r²SCAN ΔSCF predicts that a Zn atom (neighbours O at 1.90, 1.99, 1.99 and 2.00 Å; nearest metal Ga at 3.15 Å; 2.29 Å from the defect) at interstitial H (charge +1; as a hydroxyl; nearest metals Zn at 2.3 Å, Zn at 2.3 Å, Zn at 2.6 Å, Zn at 2.6 Å and In at 2.8 Å) in amorphous InGaZnO4 (remark: not checked against measurements; a learned potential made the glass; without the cell's charged background, about 0.2 eV higher per unit of positive charge) has a XPS chemical shift ΔEb of the Zn 2p level relative to its mean in the defect-free film of -0.03 eV.